DFT results

According to harmonic transition-state theory on r²SCAN+rVV10//rev-vdW-DF2, the RuH(PF3)3* ⟶ RuH(PF3)2* + PF3* dissociation on the mixed Ru/Si-terminated (110) facet of RuSi (CsCl type) (remark: the same calculation in rev-vdW-DF2 missed its lab check on barriers) has a log10 of the forward rate constant in s⁻¹ (200 °C) of 1.9, a log10 of the forward rate constant in s⁻¹ (300 °C) of 3.7, a log10 of the forward rate constant in s⁻¹ (400 °C) of 5.0 and a log10 of the backward rate constant in s⁻¹ (300 °C, per site at unit coverages) of 2.8.
At the harmonic transition-state theory on RPBE//rev-vdW-DF2 level, CCHCHC* → 2 CHC* on Al/Ir-terminated IrAl(110) shows a log10 of the forward rate constant in s⁻¹ (200 °C) of -5.9, a log10 of the forward rate constant in s⁻¹ (300 °C) of -2.4, a log10 of the forward rate constant in s⁻¹ (400 °C) of 0.0 and a log10 of the backward rate constant in s⁻¹ (300 °C, per site at unit coverages) of 2.9.
According to harmonic transition-state theory on optB88-vdW//rev-vdW-DF2, HCO(a) → CH(a) + O(a) on the Si-terminated (111) face of NiSi2 (remark: the same calculation in rev-vdW-DF2 missed its lab check on barriers) has a log10 of the forward rate constant in s⁻¹ (200 °C) of 1.0, a log10 of the forward rate constant in s⁻¹ (300 °C) of 3.2, a log10 of the forward rate constant in s⁻¹ (400 °C) of 4.8 and a log10 of the backward rate constant in s⁻¹ (300 °C, per site at unit coverages) of 1.9.
According to harmonic transition-state theory on optB88-vdW//rev-vdW-DF2, the reaction Rh(CH2CHCHCH2)(Cp)* → Rh(CH2CHCCH2)(Cp)* + H* on Rh(111) (remark: the same calculation in rev-vdW-DF2 missed its lab check on barriers) has a log10 of the forward rate constant in s⁻¹ (200 °C) of 5.8, a log10 of the forward rate constant in s⁻¹ (300 °C) of 6.9, a log10 of the forward rate constant in s⁻¹ (400 °C) of 7.8, a log10 of the backward rate constant in s⁻¹ (300 °C, per site at unit coverages) of 1.0 and a log10 of the reaction probability per collision from the gas (300 °C) of 0.0.
According to harmonic transition-state theory on rev-vdW-DF2, the reaction Mo((CH3)3CN)2(N(CH3)2)2* → Mo((CH3)3CN)2(N(CH3)2)* + N(CH3)2* on Mo(110) precovered with 9.1 NH per nm² (1.75 nm² cell) (remark: this method missed its lab check on clean surfaces' barriers; it may split as it lands; the layer rearranges into a higher form than its reference, and a lower one may exist; may be too fast, as any rise to the separated fragments isn't counted) has a log10 of the forward rate constant in s⁻¹ (200 °C) of -2.5, a log10 of the forward rate constant in s⁻¹ (300 °C) of -1.0 and a log10 of the forward rate constant in s⁻¹ (400 °C) of 0.1.
At the harmonic transition-state theory on optB88-vdW//rev-vdW-DF2 level, the splitting of Ta(C2H5)Cl4* into TaCl4* and C2H5* on the Al3Ta(110) surface with aluminum as the outermost layer (remark: the same calculation in rev-vdW-DF2 missed its lab check on barriers) shows a log10 of the forward rate constant in s⁻¹ (200 °C) of 9.0, a log10 of the forward rate constant in s⁻¹ (300 °C) of 9.7 and a log10 of the forward rate constant in s⁻¹ (400 °C) of 10.2.
At the harmonic transition-state theory on RPBE//rev-vdW-DF2 level, the reaction CH3NC(CH3)NCH* → CH3NC(CH3)N* + CH* on Al-terminated RuAl(100) shows a log10 of the forward rate constant in s⁻¹ (200 °C) of 4.4, a log10 of the forward rate constant in s⁻¹ (300 °C) of 6.0 and a log10 of the forward rate constant in s⁻¹ (400 °C) of 7.2.
According to harmonic transition-state theory on optB88-vdW//rev-vdW-DF2, WOF4(a) → WOF3(a) + F(a) on the W(110) facet (remark: the same calculation in rev-vdW-DF2 missed its lab check on barriers) has a log10 of the forward rate constant in s⁻¹ (200 °C) of 11.5, a log10 of the forward rate constant in s⁻¹ (300 °C) of 11.7, a log10 of the forward rate constant in s⁻¹ (400 °C) of 11.9, a log10 of the backward rate constant in s⁻¹ (300 °C, per site at unit coverages) of 4.7 and a log10 of the reaction probability per collision from the gas (300 °C) of 0.0.
At the harmonic transition-state theory on r²SCAN+rVV10//rev-vdW-DF2 level, the reaction CuCl* + Si* → Cu* + SiCl* on Cu(111) (remark: the same calculation in rev-vdW-DF2 missed its lab check on barriers; the saddle is only one stage's, and another may be higher; a lower minimum lies just before the saddle; DFT didn't follow the whole path) shows a log10 of the forward rate constant in s⁻¹ (200 °C, per site at unit coverages) of 12.8, a log10 of the forward rate constant in s⁻¹ (300 °C, per site at unit coverages) of 12.8 and a log10 of the forward rate constant in s⁻¹ (400 °C, per site at unit coverages) of 12.8.
According to harmonic transition-state theory on rev-vdW-DF2, the splitting of SiF2CH3* into CH3* and SiF2* on the TaSi2(10-12) surface with silicon as the outermost layer (remark: this method missed its lab check on barriers) has a log10 of the forward rate constant in s⁻¹ (200 °C) of 5.3, a log10 of the forward rate constant in s⁻¹ (300 °C) of 6.5, a log10 of the forward rate constant in s⁻¹ (400 °C) of 7.4 and a log10 of the backward rate constant in s⁻¹ (300 °C, per site at unit coverages) of 7.6.
According to harmonic transition-state theory on rev-vdW-DF2, the reaction MoCl4* + SiCl3* → MoCl3* + SiCl4* on Si-terminated hexagonal MoSi2(10-11) (remark: this method missed its lab check on barriers; the surface itself rearranges; only an estimate, as no saddle converged; further bonds break past the saddle) has a log10 of the forward rate constant in s⁻¹ (200 °C, per site at unit coverages) of 9.1, a log10 of the forward rate constant in s⁻¹ (300 °C, per site at unit coverages) of 9.7, a log10 of the forward rate constant in s⁻¹ (400 °C, per site at unit coverages) of 10.1 and a log10 of the backward rate constant in s⁻¹ (300 °C, per site at unit coverages) of 7.4.
According to harmonic transition-state theory on RPBE//rev-vdW-DF2, the reaction CCHCCHC* → CCHC* + CHC* on Ru(0001) precovered with 9.8 O per nm² (1.02 nm² cell) (remark: the layer rearranges into a higher form than its reference, and a lower one may exist; no saddle was found on the path) has a log10 of the forward rate constant in s⁻¹ (200 °C) of -5.6, a log10 of the forward rate constant in s⁻¹ (300 °C) of -2.2, a log10 of the forward rate constant in s⁻¹ (400 °C) of 0.2 and a log10 of the backward rate constant in s⁻¹ (300 °C, per site at unit coverages) of 2.0.
According to harmonic transition-state theory on rev-vdW-DF2, the reaction Ir(EtCp)* + O* → Ir* + cyclo[C(CH2CH3)(O)CHCHCHCH]* on Ir(111) (remark: this method missed its lab check on barriers; the saddle is only one stage's, and another may be higher; the barrier may be too low, as DFT didn't follow the whole path; DFT didn't follow the whole path) has a log10 of the forward rate constant in s⁻¹ (200 °C, per site at unit coverages) of -13.1, a log10 of the forward rate constant in s⁻¹ (300 °C, per site at unit coverages) of -8.9, a log10 of the forward rate constant in s⁻¹ (400 °C, per site at unit coverages) of -5.9 and a log10 of the backward rate constant in s⁻¹ (300 °C, per site at unit coverages) of 2.5.
At the harmonic transition-state theory on rev-vdW-DF2 level, the reaction cyclo[C(CH3)(SiH)CHCHCHCH]* → (MeCp)* + SiH* on Sc/Si-terminated ScSi(010) (axes c < a < b) (remark: this method missed its lab check on barriers; the program warned about an electronic state) shows a log10 of the forward rate constant in s⁻¹ (200 °C) of 9.8, a log10 of the forward rate constant in s⁻¹ (300 °C) of 10.2, a log10 of the forward rate constant in s⁻¹ (400 °C) of 10.5 and a log10 of the backward rate constant in s⁻¹ (300 °C, per site at unit coverages) of -3.7.
According to harmonic transition-state theory on RPBE//rev-vdW-DF2, the reaction COH* → OH* + C* on Si-terminated NbSi2(10-12) has a log10 of the forward rate constant in s⁻¹ (200 °C) of 5.6, a log10 of the forward rate constant in s⁻¹ (300 °C) of 6.8, a log10 of the forward rate constant in s⁻¹ (400 °C) of 7.7 and a log10 of the backward rate constant in s⁻¹ (300 °C, per site at unit coverages) of -2.9.
According to harmonic transition-state theory on r²SCAN+rVV10//rev-vdW-DF2, CHOH(a) → HCO(a) + H(a) on the Si-terminated (111) face of CoSi2 (remark: the same calculation in rev-vdW-DF2 missed its lab check on barriers) has a log10 of the forward rate constant in s⁻¹ (200 °C) of 7.0, a log10 of the forward rate constant in s⁻¹ (300 °C) of 8.1, a log10 of the forward rate constant in s⁻¹ (400 °C) of 8.9 and a log10 of the backward rate constant in s⁻¹ (300 °C, per site at unit coverages) of 2.3.
At the harmonic transition-state theory on r²SCAN+rVV10//rev-vdW-DF2 level, HCO* → CH* + O* on the Si-terminated tetragonal WSi2(112) surface (remark: the same calculation in rev-vdW-DF2 missed its lab check on barriers) shows a log10 of the forward rate constant in s⁻¹ (200 °C) of 4.3, a log10 of the forward rate constant in s⁻¹ (300 °C) of 5.9 and a log10 of the forward rate constant in s⁻¹ (400 °C) of 7.0.
At the harmonic transition-state theory on rev-vdW-DF2 level, bond scission in Mo(H2O)N* to give MoN* and H2O* on a β-Mo2N(001) slab terminated by Mo and N atoms (remark: this method missed its lab check on barriers) shows a log10 of the forward rate constant in s⁻¹ (200 °C) of 6.7, a log10 of the forward rate constant in s⁻¹ (300 °C) of 7.7, a log10 of the forward rate constant in s⁻¹ (400 °C) of 8.4 and a log10 of the backward rate constant in s⁻¹ (300 °C, per site at unit coverages) of 10.5.
At the harmonic transition-state theory on r²SCAN+rVV10//rev-vdW-DF2 level, the reaction iPr-amd* + CH3CH2OH* → HiPr-amd* + CH3CH2O* on Co(0001) (HiPr-amd: N,N'-diisopropylacetamidine, iPr-amd: N,N'-diisopropylacetamidinate) (remark: the same calculation in rev-vdW-DF2 missed its lab check on barriers) shows a log10 of the forward rate constant in s⁻¹ (200 °C, per site at unit coverages) of 10.1, a log10 of the forward rate constant in s⁻¹ (300 °C, per site at unit coverages) of 10.3, a log10 of the forward rate constant in s⁻¹ (400 °C, per site at unit coverages) of 10.5 and a log10 of the backward rate constant in s⁻¹ (300 °C, per site at unit coverages) of 8.5.
At the harmonic transition-state theory on optB88-vdW//rev-vdW-DF2 level, the splitting of adsorbed SiCl into chlorine and silicon adatoms on the CoSi(100) face with a mixed cobalt and silicon termination (remark: the same calculation in rev-vdW-DF2 missed its lab check on barriers) shows a log10 of the forward rate constant in s⁻¹ (200 °C) of 11.7, a log10 of the forward rate constant in s⁻¹ (300 °C) of 11.8, a log10 of the forward rate constant in s⁻¹ (400 °C) of 11.9 and a log10 of the backward rate constant in s⁻¹ (300 °C, per site at unit coverages) of 12.1.
At the harmonic transition-state theory on optB88-vdW//rev-vdW-DF2 level, HCO(a) → CH(a) + O(a) on the Si-terminated (110) face of Mo3Si (remark: the same calculation in rev-vdW-DF2 missed its lab check on barriers) shows a log10 of the forward rate constant in s⁻¹ (200 °C) of 9.0, a log10 of the forward rate constant in s⁻¹ (300 °C) of 9.7, a log10 of the forward rate constant in s⁻¹ (400 °C) of 10.2 and a log10 of the backward rate constant in s⁻¹ (300 °C, per site at unit coverages) of 1.6.
According to harmonic transition-state theory on RPBE//rev-vdW-DF2, Ti(CH3)Cl2_ad → Ti(CH3)Cl_ad + Cl_ad on Al-terminated γ-TiAl (110) (remark: may include the slab's own magnetism; no saddle was found on the path) has a log10 of the forward rate constant in s⁻¹ (200 °C) of 10.3, a log10 of the forward rate constant in s⁻¹ (300 °C) of 11.0, a log10 of the forward rate constant in s⁻¹ (400 °C) of 11.5 and a log10 of the backward rate constant in s⁻¹ (300 °C, per site at unit coverages) of 12.9.
At the harmonic transition-state theory on r²SCAN+rVV10//rev-vdW-DF2 level, the step in which adsorbed H2O and adsorbed I react to give adsorbed HI and adsorbed OH on Ni/Si-terminated NiSi(111) (remark: the same calculation in rev-vdW-DF2 missed its lab check on barriers) shows a log10 of the forward rate constant in s⁻¹ (200 °C, per site at unit coverages) of 5.9, a log10 of the forward rate constant in s⁻¹ (300 °C, per site at unit coverages) of 7.0, a log10 of the forward rate constant in s⁻¹ (400 °C, per site at unit coverages) of 7.8 and a log10 of the backward rate constant in s⁻¹ (300 °C, per site at unit coverages) of 10.6.
At the harmonic transition-state theory on optB88-vdW//rev-vdW-DF2 level, the reaction CH3CCH2N(CH3)CH3* → CH3CCHN(CH3)CH3* + H* on Al/Ni-terminated NiAl(110) (remark: the same calculation in rev-vdW-DF2 missed its lab check on barriers) shows a log10 of the forward rate constant in s⁻¹ (200 °C) of 7.5, a log10 of the forward rate constant in s⁻¹ (300 °C) of 8.5, a log10 of the forward rate constant in s⁻¹ (400 °C) of 9.3 and a log10 of the backward rate constant in s⁻¹ (300 °C, per site at unit coverages) of 6.4.